Simulation summary

| Formula | Symmetry | Case | Method | Remark | Result |
|---|---|---|---|---|---|
| 1T-NbTe2 | P-3m1 | sheet, 1 layer | rVV10 | - | density of states within about 0.2 eV of the Fermi level 0.791 states/eV per atom |
| Ag6Al | R-3 | (11-20) surface, 7.6 Å film | r2SCAN+SOC | - | density of states within about 0.2 eV of the Fermi level 0.353 states/eV per atom |
| Sr2Sb2Te | - | (101) film, about 12 Å thick (on the ordered crystal's own axes) | vdW-DF3-opt1 | - | density of states within about 0.2 eV of the Fermi level 0.109 states/eV per atom |
| tetragonal Rh5Ni4 | I4/mmm, tetragonal | (101) surface plane, film thickness 13.2 Å | HISS | - | density of states within about 0.2 eV of the Fermi level 0.289 states/eV per atom; spin polarisation near the Fermi level -32.54 %; largest spin moment on one atom 1.445 μB |
| 9R Cu | - | (0001) surface plane, film thickness 12.4 Å | OFR2 | - | density of states within about 0.2 eV of the Fermi level 0.325 states/eV per atom |
| Pd2Au4In3 | C2/c | (001) surface, 10.2 Å film | DFT-PBEsol | - | density of states within about 0.2 eV of the Fermi level 0.295 states/eV per atom |
| AgIn5 | - | film, in (010) orientation,, about 13 Å thick, with lead in place of the outermost indium | DFT-PBEsol | doubtful | density of states within about 0.2 eV of the Fermi level 0.485 states/eV per atom |
| orthorhombic Hf2Nb2CN2 | Imm2, orthorhombic | (100) surface plane, film thickness 11.0 Å | HSE03 | - | density of states within about 0.2 eV of the Fermi level 0.371 states/eV per atom |
| Sr2Ir | Fm-3m | (110) surface, 7.6 Å film | v2-sregTM | - | density of states within about 0.2 eV of the Fermi level 0.873 states/eV per atom |
| monoclinic ZrTe3 | P21/m, monoclinic | - | DFT (LDA) | - | density of states within about 0.2 eV of the Fermi level 0.301 states/eV per atom |
| Hf3Ir2CuAl3 | P-62m | - | DFT-r2SCAN | doubtful | density of states within about 0.2 eV of the Fermi level 0.326 states/eV per atom |
| tetragonal Co5Si | P4/mmm, tetragonal | - | rVV10 | - | density of states within about 0.2 eV of the Fermi level 1.032 states/eV per atom; spin polarisation near the Fermi level -61.86 %; largest spin moment on one atom 1.680 μB |
| TaNbWMo | P4mm | (110) surface, 11.3 Å film | vdW-DF-C09 | - | density of states within about 0.2 eV of the Fermi level 0.815 states/eV per atom |
| AgAl3 | P4/nmm | (110) surface, 10.2 Å film | DFT-HSE06 | - | density of states within about 0.2 eV of the Fermi level 0.386 states/eV per atom |
| LaCoIrGe2 | I-4m2 | - | DFT-PBEsol | - | density of states within about 0.2 eV of the Fermi level 0.543 states/eV per atom; shear modulus (Hill average) 75.72 GPa; Young's modulus (Hill average) 191.5 GPa; elastic constant C11 226.8 GPa; elastic constant C12 96.42 GPa; elastic constant C13 98.20 GPa |
| cubic La6In2N | Fm-3m, cubic | (111) surface plane, film thickness 5.8 Å | DFT (LDA) | - | density of states within about 0.2 eV of the Fermi level 1.485 states/eV per atom |
| tetragonal W4Ir5Zn | P4/mmm, tetragonal | - | HSEsol | - | density of states within about 0.2 eV of the Fermi level 0.334 states/eV per atom |
| NdCo2P2 | I4/mmm | (101) surface, 7.1 Å film | BEEF-vdW | - | density of states within about 0.2 eV of the Fermi level 3.345 states/eV per atom; spin polarisation near the Fermi level 87.22 %; largest spin moment on one atom 3.224 μB |
| rhombohedral YScAsTe | R3m, rhombohedral | (11-20) surface plane, film thickness 8.0 Å | r2SCAN+D3(BJ)-ATM | - | density of states within about 0.2 eV of the Fermi level 0.456 states/eV per atom |
| tetragonal MgSc3In2 | P4/mmm, tetragonal | (110) surface plane, film thickness 5.0 Å | DFT (LDA) | - | density of states within about 0.2 eV of the Fermi level 1.361 states/eV per atom |
| Sc5Si2Te2 | - | film, in (001) orientation,, about 11 Å thick, orientation given in the ordered crystal's axes, with lanthanum in place of the outermost scandium | DFT-PBEsol | - | density of states within about 0.2 eV of the Fermi level 0.958 states/eV per atom |
| monoclinic MnCu2Zn6 | C2/m, monoclinic | - | DFT-PBEsol | not the ground state | density of states within about 0.2 eV of the Fermi level 0.427 states/eV per atom; spin polarisation near the Fermi level -34.30 %; largest spin moment on one atom 3.149 μB |
| monoclinic Zr4Se3Te5 | Pm, monoclinic | 2D sheet, 2 layers thick | DFT (LDA) | - | density of states within about 0.2 eV of the Fermi level 0.219 states/eV per atom |
| Mg2NiAg | P4/mmm | (110) surface, 15.2 Å film | DFT (LDA) | - | density of states within about 0.2 eV of the Fermi level 0.493 states/eV per atom |